Computed values

amorphous InGaZnO₄ quenched at 3 K/ps, O atom (neighbours Ga at 1.91 Å (which has 5 O), In at 2.07 Å (5 O), In at 2.12 Å (5 O); 2.42 Å from the defect) at an O vacancy (charge +2; the missing O was bonded to 3 In and 1 Zn; nearest metals In at 2.2 Å, In at 2.3 Å, In at 2.6 Å, Zn at 2.7 Å and Ga at 3.1 Å), 1 eV line broadening, absolute energy scale set by the measured peak of ZnO
functional: r2SCAN with half a core hole
remark: such values missed their lab check; a learned potential made the glass
O K-edge NEXAFS peak position (5th of 5): 546.7 eV

AlN(101̄0) with OH and H coadsorbed one per site on all first-layer Al and N atoms respectively, band of the antisymmetric C-H stretch of CH3 bonded to N (the higher in wavenumber of 2 such; 5 modes per cell) at the reacting site after the step O-H* + Hf(NMe2)4 → O-Hf(NMe2)3* + HNMe2, slab model with a cell area of 0.9 nm²
functional: r2SCAN+rVV10
remark: noisy force constants; the product may have lower forms
harmonic freq. (intensity-weighted avg.): 3052 cm-1
anharmonic wavenumber ν̃_anh (Morse approximation): 2919 cm-1
harmonic freq. (deuterated, H → D): 2256 cm-1

wurtzite GaN (P63mc), Nb on Ga's site, charge +1, spin 1/2, about C1 symmetry, nucleus: Nb with 4 N at 1.98 to 2.05 Å, part of the defect and with the most spin
functional: r2SCAN on HSE06 geometries
site spin magnetisation (Voronoi-cell integration): 0.732 electrons

B-Ta₂O₅ (C2/c), Mo interstitial (Moᵢ)
functional: DD-RSH-CAM
remark: a lower state may be missing; less sure for a partly filled d or f shell; this method missed its lab check
(+1/0) charge transition level above the VBM: 4.50 eV
(+1/0) charge transition level below the CBM: 1.14 eV

α-quartz SiO₂ (P3₂21), defect pair of Al at the Si position and S at the O position (Al(Si)–S(O)), charge 0, spin 1/2, about C1 symmetry, nucleus: O with 2 Si at 1.61 to 1.62 Å, 3.36 Å from the atom with the most spin
functional: DFT-HSE06
¹⁷O principal hyperfine coupling constant (smallest in magnitude): -3.36 MHz
¹⁷O principal hyperfine coupling constant (middle by magnitude): -3.39 MHz
¹⁷O A-tensor eigenvalue of largest magnitude: -7.79 MHz
core correction A_1c to the ¹⁷O Fermi-contact hyperfine coupling: 0.94 MHz

an N vacancy near the interface of SiO2 on the polar faces of Al0.25Ga0.75N, 3.9 Å into the Al0.25Ga0.75N from interface 1, the metal face, (0001), of Al0.25Ga0.75N against SiO2, total charge +2, reaction: H in the N vacancy → the vacancy + H on a nearby anion
functional: HISS
remark: one path at one site in one model; not checked against measurements
forward reaction barrier: 2.38 eV

cassiterite (SnO₂), defect pair of F at the O position and N at the O position (F(O)–N(O)), charge +1, spin 1/2, about C2v symmetry, nucleus: Sn with 4 O at 2.01 to 2.05 Å, 1 N at 2.09 Å and 1 F at 2.24 Å, 2.09 Å from the atom with the most spin, mean of 2 alike
functional: PBEsol on HSE06 geometries
site spin magnetisation (Voronoi-cell integration): -0.006 electrons

fluorinated β-phase Ga₂O₃(010) with 11.6 F per square nanometre, ligand transfer F* + Htfac → tfac* + HF (tfac = trifluoroacetylacetonate), which hands tfac to a top Ga atom (originally bonded to 3 F and 2 O), in-plane supercell area: 1.37 nm2
functional: r2SCAN+rVV10
remark: the surface is metastable, as it has a lower form
length of the newly formed O-Ga bond in the product: 1.90 Å